{"formula": "a-SiO2 slab with 4.1 surface OH per nm²", "case": "reaction O-H* + HfCp(NMe2)3 → O-Hf(C5H5)(NMe2)2* + HNMe2 (HfCp(NMe2)3 = (cyclopentadienyl)tris(dimethylamido)hafnium) at a full inhibitor layer of butyl(dimethylamino)dimethylsilane (bound by SiMe2(nBu)(NMe2) + H* → SiC6H15* + C2H7N; 2.1 per nm²), cell footprint 1.45 nm², gas pressure set to 10 Pa", "xc": "transition-state theory on HSE06-D3(BJ)//r2SCAN+rVV10", "remark": "not checked against measurements; a spectator ligand has slipped on or left its metal; an unconfirmed saddle; one patch of a glass that a learned potential made; the separated products may be too high; the slab has a lower form; with estimated vibrations", "log10 of the net rate per site in s⁻¹, ignoring competing reactions (150 °C)": -7.5, "log10 of the net rate per site in s⁻¹, ignoring competing reactions (250 °C)": -6.9, "log10 of the net rate per site in s⁻¹, ignoring competing reactions (350 °C)": -6.5}
{"formula": "amorphous Si3N4 surface with 4.3 NH2 nm⁻² and 4.3 NH nm⁻²", "case": "reaction C2H2N3* + H2 → triazole + H* at a full inhibitor layer of 1,2,4-triazole (bound by triazole + NH2* → C2H2N3* + NH3; 3.4 per nm²), cell footprint 1.16 nm², gas pressure set to 10 Pa", "xc": "transition-state theory on HSE06-D3(BJ)//r2SCAN+rVV10", "remark": "r2SCAN+rVV10 missed its lab check on layers' densities and losses; its edge-sharing tetrahedra may be unusually reactive; one patch of a glass that a learned potential made; the loss may only thin the layer; the slab has a lower form", "log10 of the net rate per site in s⁻¹, ignoring competing reactions (150 °C)": -31.8, "log10 of the net rate per site in s⁻¹, ignoring competing reactions (250 °C)": -24.9, "log10 of the net rate per site in s⁻¹, ignoring competing reactions (350 °C)": -20.2, "log10 of the net rate per site in s⁻¹, ignoring competing reactions (450 °C)": -16.7}
{"formula": "clean Ru(0001)", "case": "reaction Hf(NMe2)4 → C8H23HfN4* + H* (by C-H scission; Hf(NMe2)4 = tetrakis(dimethylamido)hafnium) at a full inhibitor layer of pivalic acid (bound by tBuCOOH → C5H9O2* + ½ H2; 3.8 per nm²), cell footprint 1.57 nm², gas pressure set to 10 Pa", "xc": "transition-state theory on optB88-vdW//r2SCAN+rVV10", "remark": "not checked against measurements; assumes that the H is carried off; with estimated vibrations", "log10 of the net rate per site in s⁻¹, ignoring competing reactions (150 °C)": -14.0, "log10 of the net rate per site in s⁻¹, ignoring competing reactions (250 °C)": -12.6, "log10 of the net rate per site in s⁻¹, ignoring competing reactions (350 °C)": -11.6}
{"formula": "clean W(110)", "case": "reaction MoOF4 → MoF4* + O* at a full inhibitor layer of butanethiol (bound by BuSH → C4H9* + S* + ½ H2; 2.7 per nm²), cell footprint 1.48 nm², gas pressure set to 10 Pa", "xc": "transition-state theory on rev-vdW-DF2//r2SCAN+rVV10", "remark": "not checked against measurements; an unconfirmed saddle; the inhibitors move aside, over an unknown barrier; the product can fall back, so it assumes a further step that takes 1 s; with estimated vibrations", "log10 of the net rate per site in s⁻¹, ignoring competing reactions (250 °C)": -2.3, "log10 of the net rate per site in s⁻¹, ignoring competing reactions (400 °C)": -1.6, "log10 of the net rate per site in s⁻¹, ignoring competing reactions (550 °C)": -1.6}
{"formula": "a-Al2O3 slab with 7.2 surface OH per nm²", "case": "reaction OH* + Si(nBu)(OH)3 → C4H11O3Si* + H2O (Si(nBu)(OH)3 = butyltrihydroxysilane), cell footprint 1.11 nm², gas pressure set to 10 Pa", "xc": "transition-state theory on rev-vdW-DF2//r2SCAN+rVV10", "remark": "this method missed its lab check on sticking probabilities; one patch of a glass that a learned potential made; the slab has a lower form; with estimated vibrations", "log10 of the net rate per site in s⁻¹, ignoring competing reactions (150 °C)": -1.1, "log10 of the net rate per site in s⁻¹, ignoring competing reactions (250 °C)": 2.1, "log10 of the net rate per site in s⁻¹, ignoring competing reactions (350 °C)": 2.1, "log10 of the net rate per site in s⁻¹, ignoring competing reactions (450 °C)": 1.8}
{"formula": "a-HfO2 slab with 6.7 surface OH per nm²", "case": "reaction Hf(NMe2)4 → HfC8H24N4(H)* (in which the surface's O-H bond parts, with what it took from the surface in brackets; Hf(NMe2)4 = tetrakis(dimethylamido)hafnium) at a full inhibitor layer of ethanethiol (bound by EtSH + OH* → C2H5S* + H2O; 3.3 per nm²), less one molecule per cell,, cell footprint 1.19 nm², gas pressure set to 10 Pa", "xc": "transition-state theory on ωB97M-V//r2SCAN+rVV10", "remark": "not checked against measurements; one patch of a glass that a learned potential made; the product can fall back, so it assumes a further step that takes 1 s; with estimated vibrations", "log10 of the net rate per site in s⁻¹, ignoring competing reactions (150 °C)": 1.6, "log10 of the net rate per site in s⁻¹, ignoring competing reactions (250 °C)": -2.7, "log10 of the net rate per site in s⁻¹, ignoring competing reactions (350 °C)": -5.6}
{"formula": "bare TiN(100) slab", "case": "reaction RuCp2 → C10H9Ru* + H* (by C-H scission, with the H going to the surface's N; RuCp2 = bis(cyclopentadienyl)ruthenium) at a full inhibitor layer of bis(dimethylamino)dimethylsilane (bound by SiMe2(NMe2)2 → SiC4H12N* + C2H6N*; 1.1 per nm²), less one molecule per cell,, cell footprint 1.78 nm², gas pressure set to 10 Pa", "xc": "transition-state theory on optB88-vdW//r2SCAN+rVV10", "remark": "not checked against measurements; the product can fall back, so it assumes a further step that takes 1 s; with estimated vibrations", "log10 of the net rate per site in s⁻¹, ignoring competing reactions (150 °C)": -9.5, "log10 of the net rate per site in s⁻¹, ignoring competing reactions (250 °C)": -10.1, "log10 of the net rate per site in s⁻¹, ignoring competing reactions (350 °C)": -10.4}